{"formula": "LuF3", "sg": "P-3m1", "case": "(11-20) face, 3.9 Å film", "xc": "WC", "E_vac − E_VBM [eV]": 9.0}
{"formula": "W4SSe7", "sg": "Cm", "case": "atomically thin sheet, 1 layer", "xc": "r²SCAN+D3(BJ)", "remark": "doubtful", "E_vac − E_VBM [eV]": 5.3}
{"formula": "InGaNAs", "sg": "P3m1", "case": "(11-20) face, 3.7 Å film", "xc": "PBE", "E_vac − E_VBM [eV]": 5.1}
{"formula": "2H-SnS2", "sg": "P-3m1", "case": "sheet, 4 layers", "expt.": "SnS2 (P-3m1): ionisation energy = 6.44 eV (single crystal, 300 K, slight surface contamination, possible band bending, XPS)", "xc": "PBE+D3(BJ)", "E_vac − E_VBM [eV]": 6.6}